{"compound": "β-Ga2O3", "space_group": "C2/m", "system": "Be on Ga's site, charge +1, spin 1, on the Ga site with 4 O at a mean 1.84 Å, about C1 symmetry, nucleus: Ga with 4 O at 1.83 to 1.87 Å, 5.13 Å from the atom with the most spin", "method": "DD-PBE0 on HSE06 geometries", "remark": "a lower, rearranged state exists", "CQ(⁶⁹Ga) [MHz]": 20.5, "net spin within the atom's Voronoi cell [electrons]": -0.003}
{"compound": "wurtzite GaN", "space_group": "P63mc", "system": "Cd on Ga's site next to Mg on Ga's site, charge 0, spin 1, about Cs symmetry, nucleus: Ga with 4 N at 1.93 to 1.96 Å, 5.2 Å from the atom with the most spin", "method": "DD-PBE0 on HSE06 geometries", "CQ(⁶⁹Ga) [MHz]": 9.52, "net spin within the atom's Voronoi cell [electrons]": -0.003}